galena (PbS) (Fm-3m), interstitial H by the study of a defect in HSE06 (with r2SCAN+rVV10's lattice and size correction) -> HSE06 ΔE_form(H_i, q = +1) at the top of the valence band with the chemical potential taken from H2 gas 1.07 eV
intermetallic W15Mo16Pd (F-43m), isolated Pd impurity by r²SCAN -> impurity solution enthalpy 1.16 eV, E_sol(dopant) at the solubility limit 1.28 eV, change in supercell volume induced by a single dopant atom -0.8 Å³, dopant–vacancy binding energy 0.54 eV
YZnSn2 (P4/nmm) by r2SCAN+rVV10 -> total magnetic moment per atom 0.00 Bohr magnetons per atom
NdPt2AlSi (P4/nmm), (112) surface by r²SCAN -> E_vac − EF 3.86 eV
GdYAl4 (F-43m) by r²SCAN -> density ρ 4.82 g/cm³, energy above the convex hull of competing phases 3 meV per atom, E_coh 4.32 eV atom⁻¹, D(EF) 0.40 per eV per atom
strontium manganese ruthenium oxide (Sr10MnRu4O20) (I4/m) by r²SCAN -> volume 13.7 Å³ per atom
lithium titanium sulfide (LiTi2S4) (C2/m) by r²SCAN -> E_f -1.61 eV atom⁻¹
bismuth copper tantalum oxide (Bi7Cu16TaO32) (C2) by HSEsol (remark: the magnetic order is undecided) -> total magnetic moment per atom 0.00 Bohr magnetons per atom
intermetallic Fe4Pt5Zn (P4/mmm) by r²SCAN -> bulk modulus K 214 GPa
TaWSi (Pnma) by r²SCAN -> density ρ 14.13 g/cm³, energy above the convex hull of competing phases 62 meV per atom, E_coh 7.25 eV atom⁻¹, D(EF) 0.53 per eV per atom
nickel germanide (Ni7Ge) (Fm-3m) by r²SCAN -> modulus of rigidity 95 GPa, E 247 GPa
Zn2OSe (I-42d), start: r²SCAN, carriers: holes by G₀W₀@r2SCAN, with spin-orbit coupling where it matters, at 300 K -> valence-band density of states mass from G₀W₀ 3.10 m_e
zinc orthostannate (Zn2SnO4) (Pnma), (010) facet by r²SCAN -> E_surf 0.58 J m⁻²
Ti48AlC8O16 (P31m), NM calculation by r²SCAN -> E_f -1.50 eV atom⁻¹
intermetallic Na3Sr4Al5 (P63/mmc) by r2SCAN+rVV10 -> E_f -0.13 eV atom⁻¹
Ti2IrGa3 (P63/mmc), no spin by r²SCAN -> volume 15.1 Å³ per atom